Computed values

trigonal Zn2SSe (space group #156) (-1.6% biaxial strain in the (0001) plane) was studied in r2SCAN, where its perpendicular strain ε⊥ along the (0001) normal equals 0.936 %.

Within WC, orthorhombic Hf2MoWSi8 (space group #21) (remark: doubtful: it includes the strain energy of another functional's geometry) is found to have a formation energy of -0.5 eV atom⁻¹.

Within PBEsol+U, BaSrMnWO6 (space group F-43m) (at 12 GPa) is found to have a maximum site-projected spin moment of 4.157 μ_B.

orthorhombic GeSi2 (space group #74) was studied in GW (G₀W₀@PBEsol), where its calculated lowest direct band-gap energy E_dir equals 1.406 eV.

trigonal PbZnS2 (space group #156) was studied in HSE06@PBE, where its calculated Eg equals 1.5 eV.

8H-zinc sulphide (+2% biaxial strain in the (0001) plane, other dimensions held) was studied in Stillinger-Weber (force field), where its E_strained − E_unstrained equals 7.613 meV/atom and its average of the two in-plane principal stresses (tension taken as positive) equals 2.985 GPa.

cubic LiZrPt2 (space group #225) was studied in PBEsol, where its volume equals 16 Å^3/atom.

B1 iron(II) oxide (+1% biaxial strain in the (001) plane, other dimensions held) was studied in LAK, where its net spin moment equals 2.0 μB/atom.

trigonal MnCdPI (space group #156) was studied in PBE, where its D(E) averaged from about 0.2 eV below to about 0.2 eV above EF equals 0.493 states/eV per atom, its mean Fermi velocity ⟨vF⟩ equals 3.640 10⁵ m/s, its spin polarization near the Fermi level equals -19.14 % and its maximum site-projected spin moment equals 3.633 μ_B.

hexagonal SbNbP2Cl2 (space group #187) (on the lattice of SbVP2Cl2) was studied in PBE+D3(BJ), where its D(E) averaged from about 0.2 eV below to about 0.2 eV above EF equals 0.626 states/eV per atom.

C15 ThRu2 (+2% biaxial strain in the (001) plane, other dimensions held) was studied in CHGNet 0.3.0 (machine-learned potential) (remark: without LO-TO splitting), where its highest Γ-point phonon frequency equals 43 1/cm.

Within PET-OMAD-S+D3(BJ) (machine-learned potential), Ga7P4As2Sb (space group R3m) (-0.75% uniaxial strain along [0001]) is found to have a volume of 21 Å^3/atom.